Computed values

crystal & space group & case & method & result \\
\hline
Si4Te5Se3 & I-4c2 & - & r²SCAN & V/N 33 A^3/atom \\
CaAgMo$_{2}$O$_{8}$ & P1, #1 & NM calculation & r²SCAN+U & ρ 4.79 g/cm3 \\
Y$_{8}$(CN$_{2}$)$_{3}$N$_{6}$ & P-31m, #162 & - & HSEsol & V/N 15 A^3/atom \\
CsRbMo$_{3}$Tc$_{3}$Sb$_{3}$Se$_{3}$ & P2$_{1}$/m, #11 & - & r²SCAN+rVV10 & ρ 6.35 g/cm3; signed distance to the hull of all other phases (positive above) 81 meV per atom; cohesion energy 4.47 eV/atom \\